First-principles data

When the reaction CHCHC(O)CHCHC* + O* → CCHCHC(O)CHC* + OH* on Mo(110) is calculated with r²SCAN+rVV10//rev-vdW-DF2 (remark: the same calculation in rev-vdW-DF2 missed its lab check), the activation barrier from the separately adsorbed reactants is 1.63 eV.
We ran LAK on r²SCAN geometries on a Zn atom (neighbours O at 2.01, 2.06, 2.07, 2.10 and 2.46 Å; nearest metal In at 3.05 Å; 1.76 Å from the defect) at an O vacancy (charge +1; the missing O was bonded to 2 In and 2 Zn; nearest metals Zn at 1.8 Å, In at 2.0 Å, Zn at 2.1 Å, In at 2.4 Å and Ga at 3.4 Å) in amorphous InGaZnO4 (cooled at 270 K/ps) (remark: a learned potential made the glass; it may ionize in a larger cell; this form is never the stable one in HSE06) and found that its net s spin on the atom (in its PAW sphere) is 0.014 electrons, its net p spin on the atom (in its PAW sphere) is 0.011 electrons and its net d spin on the atom (in its PAW sphere) is 0.011 electrons.
When phosphorus incorporated on the oxygen sublattice (P_O) in α-quartz silica (P3221) (overall spin moment 0 μB when the defect charge is +3, 1 μB when it is +2) is calculated with DD-r²SCAN (remark: it has rearranged away from the named sites; one charge is never the lowest (negative U); a lower electronic state was found; an unsure charge correction; such values missed their lab check), the vertical emission energy if radiative (electron capture at charge +3) is 4.98 eV, the vertical photoionization energy (electron release from charge +2) is 10.04 eV, the vertical emission energy if radiative (hole capture at charge +2) is 0.54 eV and the vertical photoionization energy (hole release from charge +3) is 5.60 eV.
When an S atom (bonded to H and C, and to Hf of the surface; donating an H bond to O) of intact adsorbed PhSH on hydroxyl-covered monoclinic HfO2(-111) with OH densities of 2.3 nm⁻² (terminal) and 2.3 nm⁻² (bridging) (at a coverage of 0.76/nm²) is calculated with r²SCAN ΔSCF on r²SCAN+rVV10 geometries (remark: its lab check passed, but had no case like this), the core-level S 2p3/2 binding energy (from the vacuum level of the adsorbate-free surface, calibrated to one measured line) is 168.32 eV.
When thermal ALD of Ru on Ru(0001) from Ru(N,N'-dimethylacetamidinate)2(CO)2, followed by CH3OH (doses: 10 Pa for 2 s then 100 Pa for 10 s, with 5 s purges, Me-amd: N,N'-dimethylacetamidinate) is calculated with a mean-field microkinetic model on optB88-vdW//rev-vdW-DF2 (worse than guessing on published processes) (remark: this model missed its lab check; the model has no sink for the precursor's carbon, so any that stays limits growth; no growth of Ru, with solid C favoured; that may be false, as this functional puts deposition too far uphill), the net Ru growth per cycle (100 °C) is 0.00 atoms/nm², the net Ru growth per cycle (200 °C) is 0.00 atoms/nm², the net Ru growth per cycle (300 °C) is 0.00 atoms/nm² and the net Ru growth per cycle (400 °C) is 0.00 atoms/nm².
We ran r²SCAN on r²SCAN+rVV10 geometries on free-standing Al2O3(100) (θ parent phase, C2/m, thickness of 6 cation layers) (orientation referred to a 11.8 Å × 2.9 Å × 5.6 Å cell, 2×1 periodic cell, after adsorption of 2 HF per 33 Å² on each face) (remark: not checked against measurements) and found that its surface energy (mean of both faces, relative to the crystal and free HF at 0 K) is -0.40 J/m2, its energy relative to the bulk α (corundum, R-3c) phase and free HF at 0 K is -13.0 meV per cation, its energy of the crystal that it was cut from relative to the bulk α (corundum, R-3c) phase is 54.6 meV per cation and its energy change from the bare film (per HF taken up, negative if favorable) is -1.216 eV.